compound & space group & functional & remark & formation energy referenced to the P21/m phases of GeSi2N4 and GeHf2N4 [meV per atom] \\
\hline
monoclinic GeHfSiN4 & No. 11 & LAK & doubtful: it includes the strain energy of another functional's geometry & 62.32 \\